Computed values

[r2SCAN] NaLaSiO4 (space group Pnma): total magnetic moment per atom = 0.00 μB/atom